{"compound": "bismuth scandate", "space_group": "#161", "system": "-1.5% (0001) biaxial strain", "method": "DFT-PBEsol", "electron effective mass [electron masses]": 0.74}
{"compound": "Ba2ZrTiO6", "space_group": "P4/mmm", "system": "at 2 GPa", "method": "rev-vdW-DF2", "remark": "doubtful", "electron effective mass [electron masses]": 0.68}
{"compound": "bismuth antimonate", "space_group": "#65", "method": "TPSS", "electron effective mass [electron masses]": 0.37}
{"compound": "PtO8ICl", "space_group": "R3", "method": "DFT (LDA)", "remark": "doubtful", "electron effective mass [electron masses]": 2.55}